an a-Ti0.9Nb0.1O2.05/GaN stack was studied in DFT-r2SCAN (remark: a learned potential made the glass), where its density of the dielectric equals 3.210 g/cm3 and its electronic dielectric constant of the gate insulator equals 4.334.
an a-Al0.9P0.1O1.6/4H-SiC stack was studied in DFT-r2SCAN (remark: a learned potential made the glass), where its density of the dielectric equals 2.654 g/cm3 and its electronic dielectric constant of the gate insulator equals 2.449.